DFT results

Tl2SrTe2 (space group #166) was studied in rev-vdW-DF2, where its density equals 6.80 g/cm³ and its energy above competing phases equals 26 meV/atom. Sr2Mn2OSe2F2 (space group #139) was studied in r2SCAN meta-GGA, where its density equals 5.11 g/cm³, its energy above competing phases equals -9 meV/atom and its cohesive energy equals 4.77 eV/atom. Within r2SCAN meta-GGA, Sr3AlO4Cl (space group #130) (without spin polarization) is found to have a density of 4.30 g/cm³ and a cohesive energy of 5.38 eV/atom. CAsOF7 (space group #8) was studied in r2SCAN+rVV10, where its density equals 3.07 g/cm³, its energy above competing phases equals 27 meV/atom and its cohesive energy equals 4.02 eV/atom.